DFT results

Hg3In4Cl4 (Amm2) by r²SCAN+rVV10 -> electron density-of-states effective mass 0.59 m₀, CB effective density of states at 300 K 1.1e+19 cm⁻³, energy separation between the two lowest conduction bands 0.60 eV, hole effective mass mh* 0.67 m₀, mdh* 1.7 m₀, valence band effective density of states Nv at 300 K 5.5e+19 cm⁻³